Within RPBE, pyrochlore La2Zr2O7 (+1.5% axial strain in the [001] direction) is found to have a conduction-band effective mass of 1.17 mₑ. Within r²SCAN+rVV10, PAsO4 (Pnma, orthorhombic) is found to have a conduction-band effective mass of 1.21 mₑ. Within GGA-PBEsol, GeSi2N4 (Pm, monoclinic) (+3% axial strain in the [100] direction) is found to have a conduction-band effective mass of 0.41 mₑ. Within rev-vdW-DF2, TiSiN2O (Cc) (remark: doubtful) is found to have a conduction-band effective mass of 3.76 mₑ.